First-principles data

Q: What does r²SCAN+D3(BJ)-ATM give for CdMg2TeSe2 in P21?
A: The average volume per atom is 29.0 Å^3/atom.

Task: estimate the PBEsol result for TaAsO5 in P4/n.
Answer: average volume per atom 12.4 Å^3/atom

Q: What does PBEsol give for Cs4SSe in R-3m?
A: The average volume per atom is 45.1 Å^3/atom.

Q: What does PBEsol give for NaBa2AgBr6 in R3?
A: The average volume per atom is 33.5 Å^3/atom.

Task: estimate the PET-OMAD-S (machine-learned potential) result for ZnRh2Ba in R-3m.
Answer: average volume per atom 23.0 Å^3/atom

Task: estimate the HSE06 result for AlSc2N3 in I4/mmm.
Answer: average volume per atom 10.5 Å^3/atom

Q: What does HSE06 give for Ga4NAs3 in Cm?
A: The average volume per atom is 19.6 Å^3/atom.

Task: estimate the PBEsol result for MgZn4SSe4 in R3m (at 1.5 GPa).
Answer: average volume per atom 21.9 Å^3/atom